trigonal Ta$_5$Nb$_3$C$_2$N$_2$ (P3m1), neutral Nb vacancy (VNb) (site 2 of 3), 48-atom host supercell | r2SCAN | mean outward displacement of first-shell atoms from the defect site 0.026 Å | largest displacement of a host atom 0.070 Å
tetragonal Sr$_2$CaCu$_2$ (P4/mbm), neutral Ca vacancy (VCa), 30-atom host supercell | r2SCAN | mean outward displacement of first-shell atoms from the defect site 0.199 Å | largest displacement of a host atom 0.212 Å
trigonal BeCdHgS$_3$ (P3m1), neutral S vacancy (VS) (next to 3 Cd and 1 Hg), 24-atom host supercell | r2SCAN | mean outward displacement of first-shell atoms from the defect site -0.322 Å | largest displacement of a host atom 1.446 Å
monoclinic MnFe$_2$Co$_3$Ni$_6$ (P2/m), neutral Fe vacancy (VFe), 24-atom host supercell | PBEsol | mean outward displacement of first-shell atoms from the defect site -0.030 Å | largest displacement of a host atom 0.057 Å
monoclinic Ni$_7$Sn$_8$ (P2/m), neutral Ni antisite on the Sn site (NiSn) (next to 7 Ni), 30-atom host supercell | r2SCAN | mean outward displacement of first-shell atoms from the defect site -0.021 Å | largest displacement of a host atom 0.186 Å
cubic Ti$_6$Ir$_7$Al$_{16}$ (Fm$\bar{3}$m), neutral Al antisite on the Ti site (AlTi), 29-atom host supercell | r2SCAN | mean outward displacement of first-shell atoms from the defect site 0.003 Å | largest displacement of a host atom 0.490 Å
hexagonal RbKSc$_2$S$_4$ (P$\bar{6}$m2), neutral S vacancy (VS) (site 2 of 2), 32-atom host supercell | r2SCAN (remark: doubtful: the cells may be in different spin or electronic states, so their differences needn't come from the stated change) | mean outward displacement of first-shell atoms from the defect site 0.087 Å | largest displacement of a host atom 0.087 Å
tetragonal Ge$_3$C$_2$ (I$\bar{4}$m2), neutral Ge vacancy (VGe) (site 4 of 4), 50-atom host supercell | r2SCAN | mean outward displacement of first-shell atoms from the defect site -0.234 Å | largest displacement of a host atom 0.401 Å
hexagonal Mg$_4$LaCu (P$\bar{6}$2m), neutral Mg vacancy (VMg) (next to 2 Cu, 2 La and 8 Mg), 54-atom host supercell | r2SCAN | mean outward displacement of first-shell atoms from the defect site -0.021 Å | largest displacement of a host atom 0.241 Å
orthorhombic Li$_3$ClI$_2$ (Imm2), neutral Cl vacancy (VCl), 30-atom host supercell | HSE06 | mean outward displacement of first-shell atoms from the defect site 0.036 Å | largest displacement of a host atom 0.176 Å
trigonal Ta$_4$Cr$_2$C$_3$ (P3m1), neutral Cr vacancy (VCr) (site 1 of 2), 36-atom host supercell | r2SCAN | mean outward displacement of first-shell atoms from the defect site 0.055 Å | largest displacement of a host atom 0.105 Å
ZnMoN2 (P63mc), neutral Zn-on-Mo antisite, 32-atom cell | r2SCAN | mean outward displacement of first-shell atoms from the defect site 0.062 Å | largest displacement of a host atom 0.150 Å
tetragonal Ca$_2$Pt$_4$ZnSn$_3$ (P$\bar{4}$m2), neutral Ca vacancy (VCa), 30-atom host supercell | r2SCAN | mean outward displacement of first-shell atoms from the defect site -0.009 Å | largest displacement of a host atom 0.170 Å
tetragonal Mg$_3$HfNi$_4$ (P4/mmm), neutral Mg vacancy (VMg) (next to 1 Hf, 5 Mg and 8 Ni), 32-atom host supercell | r2SCAN | mean outward displacement of first-shell atoms from the defect site -0.094 Å | largest displacement of a host atom 0.261 Å
In4Al4PAs7 (R3m), neutral Al vacancy (site 3 of 4), 48-atom cell | r2SCAN | mean outward displacement of first-shell atoms from the defect site -0.561 Å | largest displacement of a host atom 2.126 Å
trigonal AuCuIn$_2$Sn$_4$ (P3m1), neutral In antisite on the Cu site (InCu), 32-atom host supercell | PBEsol | mean outward displacement of first-shell atoms from the defect site 0.256 Å
cubic IrPdSi (F$\bar{4}$3m), neutral Ir antisite on the Si site (IrSi), 48-atom host supercell | r2SCAN | mean outward displacement of first-shell atoms from the defect site 0.082 Å | largest displacement of a host atom 0.107 Å
HfTiV8Si6 (C2), neutral V vacancy, 32-atom cell | r2SCAN | mean outward displacement of first-shell atoms from the defect site 0.022 Å | largest displacement of a host atom 0.175 Å
orthorhombic Pd$_{13}$Cu$_3$ (Amm2), neutral Pd antisite on the Cu site (PdCu) (next to 2 Cu and 10 Pd), 32-atom host supercell | r2SCAN | mean outward displacement of first-shell atoms from the defect site 0.033 Å | largest displacement of a host atom 0.064 Å
rhombohedral Hf$_2$BTe (R$\bar{3}$m), neutral Te vacancy (VTe), 28-atom host supercell | r2SCAN | mean outward displacement of first-shell atoms from the defect site 0.003 Å | largest displacement of a host atom 0.069 Å
monoclinic Ca$_3$Pt$_7$Al$_2$ (C2/m), neutral Ca vacancy (VCa) (16-fold site), 36-atom host supercell | r2SCAN (remark: doubtful: a label or description may not fit the structure that was computed) | mean outward displacement of first-shell atoms from the defect site -0.182 Å
hexagonal SrPdP (P$\bar{6}$m2), neutral Sr vacancy (VSr), 24-atom host supercell | r2SCAN | mean outward displacement of first-shell atoms from the defect site 0.001 Å | largest displacement of a host atom 0.070 Å
ζ-V$_2$O$_5$ (C2/m), neutral O vacancy ($\mathrm{Vac_{O}}$) (site 7 of 8), 42-atom host supercell | r2SCAN | mean outward displacement of first-shell atoms from the defect site 0.727 Å | largest displacement of a host atom 0.734 Å
tetragonal CoNi$_5$S$_8$ (I$\bar{4}$m2), neutral S vacancy (VS) (next to 4 Ni), 28-atom host supercell | r2SCAN | mean outward displacement of first-shell atoms from the defect site 0.161 Å | largest displacement of a host atom 0.387 Å
LiNb3O8 (P1), neutral O vacancy (site 4 of 8), 36-atom cell | r2SCAN | mean outward displacement of first-shell atoms from the defect site 0.286 Å | largest displacement of a host atom 0.861 Å
tetragonal Ti$_2$FeCoSb$_2$ (I$\bar{4}$2d), neutral Ti vacancy (VTi), 24-atom host supercell | r2SCAN (remark: doubtful) | mean outward displacement of first-shell atoms from the defect site -0.048 Å | largest displacement of a host atom 0.148 Å
cubic HfMnIr$_2$ (Fm$\bar{3}$m), neutral Mn antisite on the Ir site (MnIr), 32-atom host supercell | r2SCAN | mean outward displacement of first-shell atoms from the defect site 0.032 Å | largest displacement of a host atom 0.043 Å
MgCdZnO3 (P2/m), neutral O vacancy (next to 2 Cd and 4 Mg), 24-atom cell | r2SCAN | mean outward displacement of first-shell atoms from the defect site -0.066 Å | largest displacement of a host atom 0.677 Å
InGa4As2Sb3 (Cm), neutral Sb vacancy (next to 4 Ga), 30-atom cell | PBEsol | mean outward displacement of first-shell atoms from the defect site -0.504 Å | largest displacement of a host atom 0.732 Å
monoclinic Ga$_3$AlP$_3$As (Pm), neutral P vacancy (VP) (next to 4 Ga), 32-atom host supercell | r2SCAN | mean outward displacement of first-shell atoms from the defect site -0.150 Å | largest displacement of a host atom 0.724 Å
rhombohedral MgCdZn$_4$S$_6$ (R3), neutral S vacancy (VS) (next to 1 Cd, 1 Mg and 2 Zn), 48-atom host supercell | r2SCAN | mean outward displacement of first-shell atoms from the defect site -0.229 Å | largest displacement of a host atom 0.788 Å
monoclinic In$_5$AsSb$_4$ (C2/m), neutral In antisite on the Sb site (InSb) (site 1 of 2), 30-atom host supercell | PBEsol | mean outward displacement of first-shell atoms from the defect site 0.091 Å | largest displacement of a host atom 0.121 Å